Computed values

Li2CuAsS4 [I-4] / HSE06 / calculated minimum direct band gap 2.52 eV
Sr2ZnGeS5 [P2_1/c] / r2SCAN+rVV10 / formation energy from the elements -1.49 eV/atom
La2ZnNiS6 [Pc] / r2SCAN+rVV10 / ρ 4.71 g/cm^3 / energy relative to competing phases 79 meV per atom / cohesive energy of the solid 4.88 eV/atom / DOS at EF 0.07 per eV per atom
Li3GaBi2 [Ibam] / r2SCAN+rVV10 / shear modulus 17 GPa / elastic modulus 42 GPa
CuSi2 [Cmcm] / r2SCAN / volume 16.9 A^3/atom
Au2ScRuO6 [Pmma] / r2SCAN / ρ 8.41 g/cm^3 / energy relative to competing phases 78 meV per atom / cohesive energy of the solid 4.74 eV/atom / DOS at EF 0.14 per eV per atom
Ca2Y3Co5C5 [P4_2/mmc] / r2SCAN / ρ 4.96 g/cm^3 / cohesive energy of the solid 5.41 eV/atom / DOS at EF 0.486 per eV per atom
LaPtNbO6 [P2_1/c] / HSE06 / calculated minimum direct band gap 3.08 eV / ρ 7.57 g/cm^3
TiO [P-62m] / r2SCAN / ρ 5.17 g/cm^3 / energy relative to competing phases -70 meV per atom / cohesive energy of the solid 6.57 eV/atom / DOS at EF 0.09 per eV per atom [measured: TiO (cubic, Fm-3m): density 4.95 g/cm³ (298 K); TiO (phase not stated): cohesive energy 1238.8 kJ/mol (enthalpy of atomisation at 298.15 K)]
Co2Au2Se5 [P2/m] / r2SCAN+rVV10 (remark: the magnetic order is undecided) / magnetic moment per atom 0.04 Bohr magnetons per atom
Fe2O(SO4)2·8H2O [P-1] / r2SCAN+U+rVV10 / calculated Eg 3.36 eV
Pb2ScOsO6 [C2/m] / r2SCAN / shear modulus 71 GPa / elastic modulus 187 GPa